Computed values

With hybrid DFT (HSE06), we obtain for Mo on Zr's site in monoclinic ZrO2 in P21/c (charge -1, spin 3/2, about C1 symmetry, nucleus: Zr with 7 O at 2.06 to 2.27 Å, 3.18 Å from the atom with the most spin) (remark: not checked against measurements) a quadrupole interaction constant eQV_zz/h for zirconium-91 of -22.0 MHz and an electric field gradient asymmetry parameter of 0.06.